DFT results

When Cl at the symmetric [11̄00] tilt grain boundary with (112̄1) boundary plane in hcp Ru (segregation site: most open Ru, boundary area per solute atom = 0.84 nm²) is calculated with r2SCAN (remark: this method missed its lab check), the E_seg vs. substitutional solute in bulk Ru (E_seg < 0: segregation favored) is -1.04 eV.